DFT results

formula	method	remark	result
CaS(100) (Fm-3m) deposited on CaCN$_2$(01-12) (R-3m)	r2SCAN+rVV10	-	work of interfacial separation 0.515 J/m²; shortest distance across the interface 2.55 Å; interface dipole barrier 0.476 eV
ThN(100) (Fm-3m) deposited on TiSi$_2$(010) (Cmcm)	r2SCAN+rVV10	-	work of interfacial separation 3.73 J/m²; shortest distance across the interface 3.14 Å; work function difference (ThN minus TiSi$_2$) -2.68 eV
V$_2$AlC(0001) (P6$_3$/mmc) deposited on ScPd$_3$(111) (Pm-3m)	r2SCAN+rVV10	-	work of interfacial separation 4.77 J/m²; shortest distance across the interface 2.67 Å; work function difference (V$_2$AlC minus ScPd$_3$) 0.509 eV
Pnma ThSe2(100) on P63/mmc MoTe2(0001)	r2SCAN+rVV10	-	work of interfacial separation 0.243 J/m²; shortest distance across the interface 3.51 Å; interface dipole barrier 0.445 eV
YGe(111) (Cmcm) deposited on YSi(111) (Cmcm), coincidence cell 2	r2SCAN+rVV10	-	work of interfacial separation 2.17 J/m²; shortest distance across the interface 2.60 Å; work function difference (YGe minus YSi) 0.0980 eV
Sb(0001) on HfO2(001) (tetragonal zirconia structure)	r2SCAN+rVV10	this method failed a lab check: a work of adhesion's change between two substrates	work of separation (WoS) 0.360 J/m²; work of adhesion (capped at twice the metal surface energy) 0.361 J/m²
F-43m SiC(110) on P-3m1 BaMg2P2(0001)	r2SCAN+rVV10	-	work of interfacial separation 1.38 J/m²; shortest distance across the interface 2.07 Å; interface dipole barrier 2.71 eV
Tl$_2$O(0001) (R-3m) deposited on RbHoS$_2$(11-20) (R-3m), coincidence cell 2	r2SCAN+rVV10	-	work of interfacial separation 0.344 J/m²; shortest distance across the interface 3.26 Å; interface dipole barrier 0.585 eV
Au(111) (Fm-3m) deposited on MgSc$_2$S$_4$(110) (Fd-3m)	r2SCAN+rVV10	this method failed a lab check: work of separation	work of interfacial separation 0.805 J/m²
InGaO$_3$(0001) (P6$_3$/mmc) deposited on Ta$_3$N$_5$(110) (Cmcm)	r2SCAN+rVV10	-	work of interfacial separation 2.00 J/m²; shortest distance across the interface 1.88 Å; interface dipole barrier -0.908 eV
InSb(100) (F-43m) deposited on Te(10-10) (P3$_1$21)	r2SCAN+rVV10	-	work of interfacial separation 0.460 J/m²; shortest distance across the interface 2.87 Å; interface dipole barrier -0.0814 eV
PtSe$_2$(0001) (P-3m1) deposited on Ba$_2$ZnO$_3$(001) (C2/c)	r2SCAN+rVV10	this method failed a lab check: work of separation	work of interfacial separation 0.445 J/m²
SrZrO$_3$(010) (Pnma) deposited on BaSnO$_3$(100) (Pm-3m)	r2SCAN+rVV10	-	work of interfacial separation 3.10 J/m²; shortest distance across the interface 2.02 Å; interface dipole barrier -1.51 eV
NaF(100) (Fm-3m) deposited on CaO(100) (Fm-3m)	r2SCAN+rVV10	-	work of interfacial separation 0.286 J/m²; shortest distance across the interface 2.65 Å; interface dipole barrier -0.398 eV
Pt$_6$Si$_5$(001) (P2$_1$/m) deposited on HoRh(110) (Pm-3m)	r2SCAN+rVV10	-	work of interfacial separation 3.64 J/m²; shortest distance across the interface 2.42 Å; work function difference (Pt$_6$Si$_5$ minus HoRh) 1.41 eV
P-4m2 CdZnTe2(100) [zincblende (110)] on P-3m1 BaMg2P2(0001), fit 3	r2SCAN+rVV10	-	work of interfacial separation 0.508 J/m²; shortest distance across the interface 2.57 Å; interface dipole barrier 1.23 eV
Sr$_2$ZnN$_2$(001) (I4/mmm) deposited on MgTi$_2$O$_5$(001) (Cmcm)	r2SCAN+rVV10	-	work of interfacial separation 1.38 J/m²; shortest distance across the interface 1.86 Å; interface dipole barrier -2.73 eV
Pnnm PtO2(010) on R-3m Bi2GeTe4(0001)	r2SCAN+rVV10	-	work of interfacial separation 0.404 J/m²; shortest distance across the interface 2.76 Å; interface dipole barrier 2.14 eV
Ta$_2$Se$_3$(10-1) (P2$_1$/m) deposited on AgInO$_2$(01-12) (R-3m)	r2SCAN+rVV10	this method failed a lab check: work of separation	work of interfacial separation 0.754 J/m²
NiSi(001) (Pnma) deposited on Ge$_4$As$_2$Te$_7$(0001) (R-3m)	r2SCAN+rVV10	this method failed a lab check: work of separation	work of interfacial separation 0.886 J/m²
Pnma Ni3B(010) on Fm-3m TiC(100)	r2SCAN+rVV10	-	work of interfacial separation 3.73 J/m²; shortest distance across the interface 1.85 Å; work function difference (Ni$_3$B minus TiC) 0.292 eV
SrHBr(001) (P4/nmm) deposited on WSe$_2$(0001) (P6$_3$/mmc)	r2SCAN+rVV10	-	work of interfacial separation 0.232 J/m²; shortest distance across the interface 3.65 Å; interface dipole barrier -0.124 eV
Cu$_3$Al(100) (Pmmn) deposited on CoF$_2$(100) (P4$_2$/mnm)	r2SCAN+rVV10	this method failed a lab check: work of separation	work of interfacial separation 1.10 J/m²
Fm-3m CaO(100) on P63mc CdS(10-10)	r2SCAN+rVV10	-	work of interfacial separation 0.714 J/m²; shortest distance across the interface 2.29 Å; interface dipole barrier -2.45 eV
LiI(100) (Fm-3m) deposited on YN(100) (Fm-3m)	r2SCAN+rVV10	-	work of interfacial separation 0.467 J/m²; shortest distance across the interface 1.98 Å; interface dipole barrier 0.423 eV
ScF$_3$(100) (Pm-3m) deposited on WSe$_2$(0001) (P6$_3$/mmc), coincidence cell 2	r2SCAN+rVV10	-	work of interfacial separation 0.113 J/m²; shortest distance across the interface 2.98 Å; interface dipole barrier -0.361 eV
NiSb$_2$(010) (Pnnm) deposited on BaCu$_4$S$_3$(010) (Cmcm)	r2SCAN+rVV10	this method failed a lab check: work of separation	work of interfacial separation 0.580 J/m²
AuSn(10-10) (P6$_3$/mmc) deposited on CaHI(001) (P4/nmm)	r2SCAN+rVV10	this method failed a lab check: work of separation	work of interfacial separation 0.222 J/m²
Cu(100) (Fm-3m) deposited on Cu$_3$TaS$_4$(100) (P-43m), coincidence cell 2	r2SCAN+rVV10	this method failed a lab check: work of separation	work of interfacial separation 1.01 J/m²
Bi$_2$Al$_4$O$_9$(100) (Pbam) deposited on Nb$_2$Se$_9$(001) (P-1)	r2SCAN+rVV10	-	work of interfacial separation 0.408 J/m²; shortest distance across the interface 1.80 Å; interface dipole barrier -1.30 eV
Ni$_3$Sn$_4$(001) (C2/m) deposited on TiN(100) (Fm-3m)	r2SCAN+rVV10	-	work of interfacial separation 1.46 J/m²; shortest distance across the interface 1.97 Å; work function difference (Ni$_3$Sn$_4$ minus TiN) 1.63 eV
P63/mmc Mg(0001) on Fddd RuGa2(001)	r2SCAN+rVV10	this method failed a lab check: work of separation	work of interfacial separation 2.01 J/m²